r2SCAN+D3(BJ)-ATM predicts that the (100) surface of tetragonal La2Y2Ge2O (I4/mmm, #139) (film thickness 4.5 Å) has a work function of 2.97 eV.
r2SCAN gives the (101) surface of tetragonal Ti4CoPd (P4/mmm, #123) (film thickness 11.4 Å) a work function of 3.30 eV.
r2SCAN+SOC gives the (11-20) surface of rhombohedral Ca2LaN2 (R-3m, #166) (film thickness 3.7 Å) a work function of 1.82 eV.
r2SCAN+rVV10 gives the (010) surface of monoclinic Y6PSe3S2 (C2/m, #12) (film thickness 11.8 Å) a work function of 2.56 eV.
HSE06 predicts that the (110) surface of tetragonal Sc3CoIn2 (P4/mmm, #123) (film thickness 9.0 Å) (remark: doubtful) has a work function of 3.86 eV.
r2SCAN+rVV10 predicts that the (100) surface of tetragonal SrCoRuGe2 (I-4m2, #119) (film thickness 6.2 Å) has a work function of 3.95 eV.
HISS gives the (110) surface of tetragonal Ag5Al4 (I4/mmm, #139) (film thickness 12.3 Å) a work function of 4.48 eV.
PBEsol gives the (0001) surface of η-TiNi3 (film thickness 10.3 Å) a work function of 5.16 eV.
PBEsol predicts that a (110) thin film of Y3ScIn4 (~10 Å thick, outermost In replaced by Zn) has a work function of 3.50 eV.
PBEsol gives the (0001) surface of D019 MoCo3 (P63/mmc) (4.0 Å film) a work function of 5.07 eV.
PBEsol predicts that the (001) surface of orthorhombic YFeO3 (film thickness 5.1 Å) has a work function of 4.44 eV.
vdW-DF3-opt1 gives a (110) thin film of HfAuCuIn (thickness t ≈ 9 Å) a work function of 4.69 eV.
optB86b-vdW gives the (010) surface of monoclinic SrRhBi (P21/m, #11) (film thickness 11.3 Å) a work function of 3.60 eV.
PBEsol gives the (0001) surface of hexagonal Mn3Sn (P63/mmc, #194) (film thickness 8.5 Å) a work function of 4.55 eV.
HSE06 gives a (110) film of Zr2NbIn (about 12 Å thick) a work function of 4.29 eV.
r2SCAN predicts that the (110) surface of orthorhombic MgHf3Pt2 (Pmc21, #26) (film thickness 7.8 Å) has a work function of 3.59 eV.
vdW-DF3-opt2 gives the (110) surface of triclinic W2Mo13 (P-1, #2) (film thickness 8.4 Å) (remark: doubtful: a label or description may not fit the structure that was computed) a work function of 4.03 eV.
HSE06 predicts that the (11-20) surface of rhombohedral TiIr2RhAl4 (R-3m, #166) (film thickness 10.7 Å) (remark: not the ground state) has a work function of 4.60 eV.
PBEsol predicts that the (311) surface of L12 MnNi3 (Pm-3m, #221) (film thickness 5.3 Å) has a work function of 4.52 eV.
LDA gives the (10-10) surface of hexagonal Ni6Ge2Si (P-62m, #189) (film thickness 16.7 Å) a work function of 4.93 eV.
AM05 predicts that the (100) surface of SrAuGa2Sn (Imm2) (8.7 Å film) has a work function of 3.48 eV.
r2SCAN gives a (110) film of Mg4In3Ga2 (about 8 Å thick (on the ordered crystal's own axes), with Al for the outermost In) a work function of 3.60 eV.
WC gives the (10-10) surface of hexagonal Y3Au2Ag3 (P-62m, #189) (film thickness 19.1 Å) a work function of 2.97 eV.
HISS predicts that the (11-20) surface of hexagonal Ru3Ni (P-6m2, #187) (film thickness 4.0 Å) has a work function of 4.31 eV.